WC gives Mg2TeSe (space group P4/nmm) ((2,2) superlattice) an electron effective mass of 0.25 m_e.
r2SCAN meta-GGA gives FrTl2NbSeS3 (space group Cm) an electron effective mass of 0.74 m_e.
TASK gives K2AuCuTe2 (space group C2/m) an electron effective mass of 0.47 m_e.
DFT-LDA gives BeCdSe2 (space group Pmc21) an electron effective mass of 0.14 m_e.